DFT results

Task: estimate the r2SCAN result for heavily zinc-doped 3C-SiC (F-43m) with 1.56% silicon-site substitution (7.6×10²⁰ cm⁻³) (periodically doped with neutral impurities, r2SCAN cell parameters from before doping, excluding SOC) (remark: not checked against measurements).
Answer: doping-induced conduction band edge shift (aligned at the host cores) 0.075 eV, Bloch spectral weight of the CB edge 98 %, atom-projected weight of Zn at the conduction band edge E_C 1.1 % and CB edge exchange splitting (minority spin minus majority spin) 0.008 eV

Q: What does LAK on r²SCAN+rVV10 geometries give for 2H-WSe2 (P63/mmc) with N on 1% of the Se sites (3.2×10²⁰ cm⁻³) (bulk layered crystal, periodic array of neutral dopants, at the undoped r2SCAN+rVV10 lattice, no spin-orbit coupling) (remark: not checked against measurements; its carriers are neither clearly free nor bound)?
A: The doping-induced conduction band edge shift (aligned at the host cores) is 0.033 eV, the Bloch spectral weight of the CB edge is 96 %, the atom-projected weight of N at the conduction band edge E_C is 0.1 % and the CB edge exchange splitting (minority spin minus majority spin) is 0.012 eV.

Q: What does TASK on r²SCAN geometries give for AlN (P63mc) with P on 2.78% of the N sites (1.3×10²¹ cm⁻³) (periodic array of neutral dopants, at the undoped r2SCAN lattice, no spin-orbit coupling) (remark: not checked against measurements)?
A: The doping-induced conduction band edge shift (aligned at the host cores) is 0.001 eV, the Bloch spectral weight of the CB edge is 91 % and the atom-projected weight of P at the conduction band edge E_C is 0.8 %.

Task: estimate the HSE06 on r²SCAN+rVV10 geometries result for Zr-doped 2H-WS₂ (P63/mmc) with 4.17% of W sites substituted (7.7×10²⁰ cm⁻³) (bulk layered structure, periodically repeated neutral impurities, r2SCAN+rVV10 lattice of the pure host, spin-orbit coupling not included) (remark: not checked against measurements).
Answer: doping-induced conduction band edge shift (aligned at the host cores) 0.048 eV, Bloch spectral weight of the CB edge 96 % and atom-projected weight of Zr at the conduction band edge E_C 0.5 %

Q: What does r2SCAN give for 4H-SiC (P63mc) with O on 6.25% of the Si sites (3.0×10²¹ cm⁻³) (periodic array of neutral dopants, site beside 4 C (quasi-cubic), at the undoped r2SCAN lattice, site symmetry m, no spin-orbit coupling) (remark: not checked against measurements; the structure may be peculiar to so small a cell; another form is close in energy, and other methods may prefer it)?
A: The doping-induced conduction band edge shift (aligned at the host cores) is 0.284 eV, the Bloch spectral weight of the CB edge is 81 % and the atom-projected weight of O at the conduction band edge E_C is 2.0 %.

Q: What does TASK on r²SCAN geometries give for heavily cadmium-doped 3C-SiC (F-43m) with 1.56% silicon-site substitution (7.6×10²⁰ cm⁻³) (periodically doped with neutral impurities, r2SCAN cell parameters from before doping, excluding SOC) (remark: not checked against measurements)?
A: The doping-induced conduction band edge shift (aligned at the host cores) is 0.092 eV, the Bloch spectral weight of the CB edge is 96 %, the atom-projected weight of Cd at the conduction band edge E_C is 1.8 % and the CB edge exchange splitting (minority spin minus majority spin) is 0.008 eV.

Q: What does r²SCAN on r²SCAN+rVV10 geometries give for Os-doped 2H-WS₂ (P63/mmc) with 4.17% of W sites substituted (7.7×10²⁰ cm⁻³) (bulk, neutral dopants in a periodic supercell, pristine r2SCAN+rVV10 lattice constants, C2v site symmetry, SOC neglected) (remark: not checked against measurements)?
A: The doping-induced conduction band edge shift (aligned at the host cores) is -0.071 eV, the Bloch spectral weight of the CB edge is 82 % and the atom-projected weight of Os at the conduction band edge E_C is 5.6 %.

Task: estimate the TASK on r²SCAN+rVV10 geometries result for γ-InSe (R3m) with N on 6.25% of the Se sites (1.1×10²¹ cm⁻³) (bulk layered crystal, periodic array of neutral dopants, site beside 3 In (in its layer's upper half, along z), at the undoped r2SCAN+rVV10 lattice, site symmetry 3m, no spin-orbit coupling) (remark: not checked against measurements; another form is close in energy, and other methods may prefer it; its carriers are neither clearly free nor bound).
Answer: doping-induced conduction band edge shift (aligned at the host cores) -0.199 eV, Bloch spectral weight of the CB edge 83 %, atom-projected weight of N at the conduction band edge E_C 4.8 % and CB edge exchange splitting (minority spin minus majority spin) 0.040 eV

Q: What does HSE06 on r²SCAN geometries give for 4H-SiC (P63mc) with a substitutional Zn concentration of 3.0×10²¹/cm³ (6.25% of Si lattice sites) (periodic supercell, dopant charge state q = 0, h site next to 4 C, undoped r2SCAN cell parameters, site point group 3m, SOC not included) (remark: not checked against measurements; another form is close in energy, and other methods may prefer it; its carriers are neither clearly free nor bound)?
A: The doping-induced conduction band edge shift (aligned at the host cores) is 0.282 eV, the Bloch spectral weight of the CB edge is 93 % and the atom-projected weight of Zn at the conduction band edge E_C is 2.6 %.